Simulation summary

At the rev-vdW-DF2//r2SCAN+rVV10 level, the etch step (*O)Si(OH)3 + H2O(g) → *OH + Si(OH)4(g) (H2O breaking the last Si-O back bond; once the site has reacted with 2 H2O) on amorphous SiO2 with 1.4 × 10¹⁴ free OH groups/cm² (at the Si that starts bonded to O at 1.62, O at 1.63, O at 1.63 and O at 1.64 Å, whose 1.64 Å bond breaks, 1.45 nm² cell) (remark: not checked against measurements; one patch of a glass that a learned potential made; one site of one small amorphous model; the surface is metastable, as it has a lower form) shows a ΔE_ads prior to reaction (< 0 when bound) of -1.16 eV, a ΣE(isolated products) − ΣE(isolated reactants) of 0.80 eV, a reaction energy ΔE at the most favourable site found (isolated reactants to isolated products) of 0.72 eV, an E(adsorbed products) − E(separated reactants) of -0.32 eV and an E_des of the gaseous product of 1.12 eV.